Simulation summary

Pb$_3$CdTe$_4$ in R-3m, no. 166, +1.2% (0001) biaxial strain by GFN1-xTB (tight binding) => mean atomic volume 30.0 Å³ per atom